| Crystal | Case | Method | Remark | Shortest bond from adsorbate Hf to surface Ti [angstrom] |
|---|---|---|---|---|
| HfCp(NMe2)3 adsorbed on bare TiN(111), ending in Ti | coverage 0.68 per nm², intact | rev-vdW-DF2 | the program warned about an electronic state; partly dissociated, with a bond stretched by over 18%; may include a change of the slab's magnetic state; at best metastable, as a reacted form is lower in r2SCAN+rVV10 | 2.89 |